HfCuGa (P6_3/mmc, no. 194) by GGA-PBEsol → volume 15.7 Å³ per atom
Ca2LaTaO6 (Pc, no. 7) by r2SCAN meta-GGA → density 6.04 g/cm³, energy above competing phases -9 meV/atom, cohesive energy 6.76 eV/atom
Rb4Au6Se3S2 (P31m) by G0W0 with spin-orbit coupling → calculated band gap 3.31 eV
MgZnO2 (Pna21), (010) surface by r²SCAN+rVV10 → surface energy 1.51 J/m²
SrNiTeO6 (P312, no. 149) by r²SCAN+U+rVV10 → formation energy -1.65 eV per atom
MnPt5 (Cmmm, no. 65) by r2SCAN meta-GGA → volume 15.1 Å³ per atom
orthorhombic magnesium germanium nitride (Pna2_1, no. 33), (010) face by r2SCAN meta-GGA → semilocal electron affinity 2.55 eV, semilocal ionisation energy 5.93 eV
Sr12CaAu7 (R-3, no. 148), (52-70) face by r2SCAN meta-GGA → surface energy 0.52 J/m²
Bi16AuSc15S48 (R3, no. 146), (2-1-13) face by r2SCAN meta-GGA → surface energy 0.52 J/m²
Y2Ag7 (Cmcm) by r2SCAN meta-GGA → shear modulus 28 GPa, Young's modulus 75 GPa
CuCd2InS4 (I-42m) by r²SCAN+rVV10 → volume 22.9 Å³ per atom
Mn5Ga (Cmmm, no. 65), (131) face by r2SCAN meta-GGA (remark: on (131), next to Mn) → barrier to splitting gaseous H2O in r2SCAN 0.38 eV, barrier to splitting adsorbed H2O in r2SCAN 0.85 eV, transition-state energy for splitting H2O in r2SCAN 0.379 eV, energy of H2O's fragments side by side in r2SCAN -1.96 eV